Within DFT (LDA), ordered PdSe0.75S1.25 [#156] (remark: doubtful: it includes the strain energy of another functional's geometry) is found to have a formation energy of -0.37 eV atom⁻¹.

Within DFT-r2SCAN, Ag2PdSnF8 [P-1] is found to have a formation energy of -1.86 eV atom⁻¹.